DFT results

When Cu substituting for Hg (next to 1 Se and 3 Te) in Hg2SeTe [R3m] (1 in 14) is calculated with PET-OMAD-S (machine-learned potential), the ΔE_sub is 0.3 eV.
When aluminum incorporated on the indium sublattice (Al(In)) (site 3 of 3) in ordered In₀.₇₅Ga₀.₂₅S [P3m1, #156] (1 in 12) is calculated with PBE+D3(BJ), the ΔE_sub is -0.8 eV.
We ran rev-vdW-DF2 on Sb substituting for Pt (site 4 of 4) in Pt4S3Se5 [P3m1] (1 in 12) and found that its ΔE_sub is 0.7 eV.
We ran PBEsol+D3(BJ) on phosphorus incorporated on the silicon sublattice (P(Si)) in ordered Sn₀.₈₇₅Si₀.₁₂₅ [P4̄3m, #215] (1 in 4) (remark: doubtful: it includes the strain energy of another functional's geometry) and found that its ΔE_sub is 0.2 eV.
When tin incorporated on the antimony sublattice (Sn(Sb)) in ordered Ga₀.₅Al₀.₅As₀.₅Sb₀.₅ [Pmm2, #25] (under -3% of biaxial strain in the (001) plane ({001} on the underlying tetragonal axes), 1 in 8) is calculated with DFT-PBE (remark: doubtful), the ΔE_sub is 0.9 eV.
When arsenic incorporated on the selenium sublattice (As(Se)) (site 1 of 6) in Hf1 Se6 Sn1 Zr1 [P3m1, #156] (1 in 24) is calculated with PBE+D3(BJ), the ΔE_sub is 1.5 eV.
When Te substituting for Cl in rock-salt CsCl [Fm-3m] (1 in 16) is calculated with DFT-r2SCAN, the ΔE_sub is 3.8 eV.
We ran PET-OMat-S (machine-learned potential) on tungsten incorporated on the vanadium sublattice (W(V)) in Fe1 N2 V1 [P4̄m2, #115] (1 in 8) and found that its ΔE_sub is 1.6 eV.
When selenium incorporated on the sulfur sublattice (Se(S)) (5-fold site) in Ba2 Cu1 Hg1 S4 [P4/mmm, #123] (1 in 16) is calculated with MACE-MPA-0 (machine-learned potential), the ΔE_sub is -0.1 eV.
When platinum incorporated on the gold sublattice (Pt(Au)) in Au1 Mg5 [R32, #155] (1 in 4) is calculated with DFT-PBE (remark: doubtful: it includes the strain energy of another functional's geometry), the ΔE_sub is -0.5 eV.
When lithium incorporated on the cadmium sublattice (Li(Cd)) in cadmium telluride (1 in 16) is calculated with DFT-r2SCAN, the ΔE_sub is -0.1 eV.
We ran PET-OMat-S+D3(BJ) (machine-learned potential) on phosphorus incorporated on the sulfur sublattice (P(S)) (site 4 of 7) in ordered W₀.₅Mo₀.₅S₁.₇₅Se₀.₂₅ [Cm, #8] (1 in 14) and found that its ΔE_sub is 1.5 eV.
When antimony incorporated on the bismuth sublattice (Sb(Bi)) in cubic sodium bismuthide (1 in 8) is calculated with DFT-PBEsol, the ΔE_sub is -0.1 eV.
We ran SevenNet-0 (machine-learned potential) on arsenic incorporated on the tellurium sublattice (As(Te)) in Hf1 S1 Te1 [P3m1, #156] (1 in 9) (remark: doubtful: it includes the strain energy of another functional's geometry) and found that its ΔE_sub is 0.7 eV.
We ran DFT-PBE on Si substituting for Al in Ga3AlAs4 [P3m1] (1 in 4) and found that its ΔE_sub is 1.5 eV.
We ran DFT-PBE on Sc substituting for Ti (site 2 of 2) in HfWTi2O8 [Cmm2] (1 in 4) and found that its ΔE_sub is -1.6 eV.
When Al substituting for Si in Ge7Si [P3m1] (1 in 4) is calculated with PET-OMAD-S (machine-learned potential), the ΔE_sub is 0.1 eV.
We ran MACE-MPA-0 (machine-learned potential) on sulfur incorporated on the nitrogen sublattice (S(N)) (site 3 of 5) in B6 N5 P1 [Cm, #8] (1 in 15) and found that its ΔE_sub is 3.2 eV.
We ran SevenNet-l3i5 (machine-learned potential) on magnesium incorporated on the gallium sublattice (Mg(Ga)) (site 1 of 4) in ordered In₀.₂Ga₀.₈As [R3m, #160] (1 in 16) and found that its ΔE_sub is -0.3 eV.
We ran DFT (LDA) on Al substituting for Mg in MgAg6Zn [P4/mmm] (1 in 4) (remark: doubtful: it includes the strain energy of another functional's geometry) and found that its ΔE_sub is 0.2 eV.
When silicon incorporated on the indium sublattice (Si(In)) (4-fold site) in C1 In2 S1 [R3m, #160] (1 in 26) is calculated with PBE+D3(BJ) (remark: doubtful: it includes the strain energy of another functional's geometry), the ΔE_sub is 0.2 eV.
We ran DFT (LDA) on fluorine incorporated on the oxygen sublattice (F(O)) (next to 2 Al, 1 Ga and 1 Zn) in ordered ZnGa₀.₅Al₁.₅O₄ [R3̄m, #166] (1 in 16) (remark: doubtful: it includes the strain energy of another functional's geometry) and found that its ΔE_sub is 2.1 eV.
When Sn substituting for Al (next to 12 Al) in CuAl3 [P4/mmm] (1 in 24) is calculated with r2SCAN+SOC (remark: doubtful: it includes the strain energy of another functional's geometry), the ΔE_sub is 0.9 eV.
We ran PET-OMAD-S (machine-learned potential) on indium incorporated on the germanium sublattice (In(Ge)) in ordered Sn₀.₅Ge₀.₅S₀.₅Te₀.₅ [R3m, #160] (1 in 7) (remark: doubtful: it includes the strain energy of another functional's geometry) and found that its ΔE_sub is -0.3 eV.
When rhenium incorporated on the niobium sublattice (Re(Nb)) (site 2 of 2) in La1 Nb2 O8 Y1 [C2, #5] (1 in 4) is calculated with MACE-MPA-0 (machine-learned potential), the ΔE_sub is 4.8 eV.
When hafnium incorporated on the lanthanum sublattice (Hf(La)) in Al2 La1 O6 Y1 [R32, #155] (1 in 4) is calculated with DFT-PBE, the ΔE_sub is 4.0 eV.
We ran optB88-vdW on hafnium incorporated on the tantalum sublattice (Hf(Ta)) in ordered LiTa₀.₅Nb₀.₅O₃ [R3̄, #148] (1 in 4) (remark: doubtful: it includes the strain energy of another functional's geometry) and found that its ΔE_sub is 1.1 eV.
We ran DFT-PBEsol on magnesium incorporated on the copper sublattice (Mg(Cu)) in cuprite (dicopper oxide) (1 in 16) and found that its ΔE_sub is -1.5 eV.
When cadmium incorporated on the gallium sublattice (Cd(Ga)) (site 1 of 2) in defect chalcopyrite zinc gallium telluride [I4̄, #82] (1 in 10) is calculated with DFT-PBE (remark: doubtful), the ΔE_sub is 0.6 eV.
When Nb substituting for Ti in pyrochlore La2Ti2O7 [Fd-3m] (1 in 8) is calculated with DFT-PBEsol (remark: doubtful), the ΔE_sub is 1.6 eV.
When mercury incorporated on the zinc sublattice (Hg(Zn)) (next to 4 S) in ordered ZnS₀.₈Se₀.₂ [I4̄, #82] (1 in 15) is calculated with PET-OMat-S (machine-learned potential), the ΔE_sub is 1.5 eV.
When mercury incorporated on the aluminum sublattice (Hg(Al)) (4-fold site) in magnesium thioaluminate [Pnma, #62] (1 in 8) is calculated with PBEsol+D3(BJ) (remark: doubtful: it includes the strain energy of another functional's geometry), the ΔE_sub is 3.7 eV.